Simulation summary

[r²SCAN+rVV10] β-Si3N4(0001) functionalized with NH2 at 6.0/nm² and NH at 6.0/nm², band of the antisymmetric Si-N stretch of NH2 bonded to two Si (one mode per cell) at the reacting site after the step N-H* + MoCl5 → N-MoCl4* + HCl, 1.5 nm² cell (remark: not checked against measurements; other bonds also changed, which the equation doesn't show; the product may have lower forms; less sure, as it couples to atoms that were held): integrated IR absorption intensity per cell, polarised along the surface normal = 0.8 km/mol
[r²SCAN+rVV10] Si(001)-2×1 with adsorbed H on all spectator sites, band of the antisymmetric deformation of GeH3 bonded to Ge (mixed with the antisymmetric deformation of GeH3 bonded to Si; 2 modes per cell) at the reacting site after the step Ge2H6(g) → GeH3* + GeH3* (at the two atoms of one dimer (bare Si and bare Ge)), 2.4 nm² cell (remark: not checked against measurements; the product may have lower forms): integrated IR absorption intensity per cell, polarised along the surface normal = 1.6 km/mol
[rev-vdW-DF2] bare Ir(111) surface, band of the antisymmetric C-H stretch of CH2 bonded to C and Ir (one mode per cell) at the reacting site after the step Ru(EtCp)2 → C14H17Ru* + H* (Ru(EtCp)2 dissociates at a C-H bond of an ethyl's CH3), 1.0 nm² cell (remark: not checked against measurements; the product may have lower forms): integrated IR absorption intensity per cell, polarised along the surface normal = 0.5 km/mol
[r²SCAN+rVV10] amorphous Al2O3 with a surface OH density of 7.2 nm⁻², band of the bend of OH bonded to two Al (the 2nd highest in wavenumber of 3 such; one mode per cell) at the reacting site before the step O-H* + HfCl4 → O-HfCl3* + HCl, 1.1 nm² cell (remark: not checked against measurements; one small patch, and a learned potential made the glass; other bonds also changed, which the equation doesn't show): integrated IR absorption intensity per cell, polarised along the surface normal = 51 km/mol